Si5C (space group P2/m), O substituting for C, 1 in 4 | MACE-MPA-0 (machine-learned potential) | substitution energy E_sub -1.48 eV
cubic cesium borohydride (CsBH4) (space group F-43m), (001) surface plane, thickness t = 7.2 Å | GW (G₀W₀@r2SCAN) (remark: doubtful) | computed bandgap energy 9.02 eV
Li2UN2 (space group P-3m1) | GGA-PBEsol | electronic density of states near the Fermi level (within about 0.2 eV) 0.756 states/eV per atom | spin polarisation in the vicinity of the Fermi level 44.28 % | largest on-site spin moment 1.257 Bohr magnetons
Rh2Ni3, (001) thin film, ~13 Å slab cut parallel to the {110} planes of the cubic parent structure | r²SCAN (remark: doubtful) | work function 4.64 eV
orthorhombic YAsO(100) slab (space group Imm2), thickness t = 9.8 Å | DFT-LDA (remark: doubtful: the cell's symmetry or starting geometry may have kept it from a lower structure) | work function 4.06 eV
trigonal AlSiP (space group P3m1), gallium atom occupying an aluminum lattice site (next to 3 P and 1 Si), substitution level 1/18 | HSE | substitution energy E_sub 0.29 eV
tetragonal La2Rh3AuSb4 (space group P-4m2) | vdW-DF2 | electronic density of states near the Fermi level (within about 0.4 eV) 0.516 states/eV per atom
BaMgCu2 (space group R-3m), Ag substituting for Mg, 1 in 8 | HSE | electronic density of states near the Fermi level (within about 0.4 eV) 0.434 states/eV per atom
HfZrN2 (space group P-6m2) | r²SCAN | heat of formation -1.88 eV/atom
PdNiAu2Sn6 (space group P21/c), (010) surface, 12.8 Å film | N12 | computed bandgap energy 0.00 eV
monoclinic Hg8S6TeSe (space group Cm) | Stillinger-Weber (force field) | arithmetic mean of the Voigt and Reuss shear moduli 21.74 GPa | Young's modulus (Voigt–Reuss–Hill average) 58.42 GPa | max. Γ phonon freq. (computed cell) 344.8 cm⁻¹ | Hg4S3Te–Hg4S3Se mixing energy (Pm endmembers as reference) 1.383 meV/atom | Hill-averaged Poisson ratio 0.344 | polycrystalline P-wave velocity 3.405 km s⁻¹
orthorhombic SrAu2SnSe4 (space group I222) | HSE12s | computed bandgap energy 1.02 eV